Computed values

When silver bismuth fluoride (Ag₂BiF₅) (space group Pnma, no. 62) is calculated with r²SCAN with spin–orbit coupling, the valence-band spin splitting is 0.00 meV, the spin-splitting parameter α of the valence band is 0.00 eV Å, the spin-orbit-induced spin splitting in the conduction band is 0.00 meV and the linear spin-splitting coefficient of the conduction band is 0.00 eV Å. We ran r²SCAN+rVV10 on tin-119 Mössbauer spectra of Sn₅Po₆ (space group C2/m, no. 12) and found that its ⟨δ⟩ relative to CaSnO₃ or SnO₂ is 3.07 mm/s.